DFT results

compound, symmetry, method, remark, result
RbTlPaBr6, P-31c, r²SCAN+rVV10, -, site moments (Pa) 0.97 μB
Ba₂Pd₄In₃Ga, "P-4m2, tetragonal", r2SCAN meta-GGA, -, width of hyperbolic range 0.00 eV; mean interband ε2 from 800 to 2500 nm 39
CaLaMg₁₀, "Pmmm, orthorhombic", r2SCAN meta-GGA, -, width of hyperbolic range 0.00 eV; mean interband ε2 from 800 to 2500 nm 46
ferrobustamite (CaFeSi₂O₆), -, r²SCAN+U, -, nearest neighbours (Si–O) 1.59 Å; nearest neighbours (Fe–O) 1.97 Å; nearest neighbours (Ca–O) 2.29 Å
Na2VCl4, Cmmm, r²SCAN+U, -, magnetic moment 0.00 μB per atom
BaEu₂(PO₄)₂, "R-3m, rhombohedral", r2SCAN meta-GGA, -, electron effective mass 1.60 electron masses
C4H5FO2, P21/c, r²SCAN+rVV10, -, "electrons per atom (filled shells, C 2p) 2.5; band centre from the valence band top (filled shells, C 2p) -4.69 eV; electrons per atom (filled shells, H 1s) 0.6; band centre from the valence band top (filled shells, H 1s) -5.12 eV; electrons per atom (filled shells, O 2p) 4.6; band centre from the valence band top (filled shells, O 2p) -4.08 eV"
Zr6AgSb2, P-62m, r2SCAN meta-GGA, -, reflectance (450 nm) 49 %; reflectance (550 nm) 54 %; reflectance (633 nm) 54 %; reflectance (650 nm) 54 %
LaTe, P63/mmc, r²SCAN+rVV10, -, permittivity at 633 nm (ε1) 1.6; permittivity at 633 nm (ε2) 4.2
Am₂Zr₇O₁₆, "R-3, rhombohedral", r2SCAN meta-GGA, -, volume 12.8 Å³ per atom
Cs2PaBr5F, I4mm, r²SCAN+rVV10, -, magnetic moment 0.11 μB per atom
Sc₅TiIr₆, "Immm, orthorhombic", r2SCAN meta-GGA, -, plasma frequency 4.45 eV; rms Fermi velocity 4.65 ×10⁵ m/s; resistivity times mean free path 12.8 ×10⁻¹⁶ Ω m²; lowest plasma frequency 2.61 eV; highest plasma frequency 5.23 eV; resistivity times mean free path along best axis 9.30 ×10⁻¹⁶ Ω m²
C₁₀H₁₀F₆N₂O₄, "P2₁/c, monoclinic", r²SCAN+SOC, -, valence spin splitting 0.00 meV; valence spin splitting coefficient α 0.00 eV Å; conduction spin splitting 0.00 meV; conduction spin splitting coefficient α 0.00 eV Å
KZn₂Br₅, "P2₁/m, monoclinic", HSE06 hybrid DFT, -, theoretical least direct gap 4.44 eV; theoretical band gap with spin-orbit coupling 4.35 eV
NaYTiO₄, "Pbcm, orthorhombic", r²SCAN shifted to the HSE06 gap, -, onset of direct absorption at 1 per μm 4.32 eV; theoretical onset above band gap 0.16 eV; onset of direct absorption at 10 per μm 5.65 eV; direct absorption at 589 nm 0.00 per μm; efficiency of an ideal solar cell 0.5 μm thick by direct absorption 0.0 %
SrAgSb₂, "Pnma, orthorhombic", r²SCAN+rVV10, -, mean Bader charge (Sr) 1.39 e; mean Bader charge (Ag) -0.20 e; mean Bader charge (Sb) -0.59 e
Nb5Se8, C2/m, r²SCAN+rVV10, -, "electrons per atom (filled shells, Nb 4d) 4.2; band centre from the Fermi level (filled shells, Nb 4d) -2.71 eV; electrons per atom (filled shells, Se 4p) 4.3; band centre from the Fermi level (filled shells, Se 4p) -3.61 eV"
Hf₂ZnSi₂, "C2/m, monoclinic", r2SCAN meta-GGA, -, interband ε2 (0.5 eV) 66; interband ε2 (0.75 eV) 46; interband ε2 (1 eV) 38; interband ε2 (1.25 eV) 31; interband ε2 (1.5 eV) 26; interband ε2 (2 eV) 21
Hf4ON, I41md, r2SCAN meta-GGA, -, interband ε2 (3 eV) 12; interband ε2 (5 eV) 7.6
Nb₂Zn₃Ga₃, "Pmmm, orthorhombic", r2SCAN meta-GGA, -, elastic constant (C44) 89.6 GPa; elastic constant (C55) 80.8 GPa; elastic constant (C66) 80.9 GPa
Sr(N₃)F, "P2₁/m, monoclinic", r2SCAN meta-GGA, -, elastic constant (C11) 58.4 GPa; elastic constant (C12) 30.3 GPa; elastic constant (C13) 27.8 GPa; elastic constant (C22) 87.6 GPa; elastic constant (C23) 35.7 GPa; elastic constant (C33) 53.9 GPa
Rb₂InBr₅, "I4mm, tetragonal", r²SCAN+rVV10 shifted to the HSE06 gap, -, refractive index at 589 nm (across c) 1.82; refractive index at 589 nm (along c) 1.74
NbPt₆Sn, "P4/mmm, tetragonal", r2SCAN meta-GGA, -, plasma frequency 3.00 eV; rms Fermi velocity 2.97 ×10⁵ m/s; resistivity times mean free path 18.4 ×10⁻¹⁶ Ω m²; lowest plasma frequency 2.86 eV; highest plasma frequency 3.26 eV; resistivity times mean free path along best axis 16.7 ×10⁻¹⁶ Ω m²
Tl2TbHoSe4, P2/m, HSE06 hybrid DFT, 4f levels left out, theoretical least direct gap 1.81 eV; theoretical band gap with spin-orbit coupling 1.64 eV; theoretical least direct gap with spin-orbit coupling 1.76 eV
RhIr₂Sn₄, "R-3m, rhombohedral", r2SCAN meta-GGA, -, formation energy -0.30 eV per atom
Mg6ZnCoO8, P4/mmm, r2SCAN meta-GGA, -, mean spins with what they induce (Co) 2.89 μB
KAtBr₂, "R-3m, rhombohedral", r²SCAN+rVV10, -, distance to the next valence band 0.00 eV
C₁₂H₁₆N₂OS, "P-1, triclinic", r²SCAN+rVV10, -, mean Bader charge (C) 0.20 e; mean Bader charge (H) 0.09 e; mean Bader charge (O) -1.22 e; mean Bader charge (N) -1.32 e; mean Bader charge (S) -0.03 e
Eu₃FeO₆, "Cmc2₁, orthorhombic", HSE06 hybrid DFT, -, theoretical band gap 3.19 eV
TeO₂, "Fdd2, orthorhombic", r²SCAN shifted to the HSE06 gap, -, onset of direct absorption at 1 per μm 5.18 eV; theoretical onset above band gap 0.78 eV; onset of direct absorption at 10 per μm 5.22 eV; direct absorption at 589 nm 0.00 per μm; efficiency of an ideal solar cell 0.5 μm thick by direct absorption 0.0 %
EuGe₂, "Cmmm, orthorhombic", r2SCAN meta-GGA, -, log moment slope with log volume 0.05; hydrostatic bulk modulus 47.6 GPa
Mg2Au2Zn, P4/mbm, r2SCAN meta-GGA, -, colour CIELAB (L*) 94; colour CIELAB (a*) 1; colour CIELAB (b*) 5; colour CIELAB (C*) 5